Computed values

HSE06 gives Hf2Zr2C2SeS (P3m1) (P3m1 ordered phase, 37% dissimilar pairs) (remark: doubtful: it includes the strain energy of another functional's geometry) a total energy with respect to the P-6m2 configuration with 32% unlike-atom pairs of 0.635 meV atom⁻¹.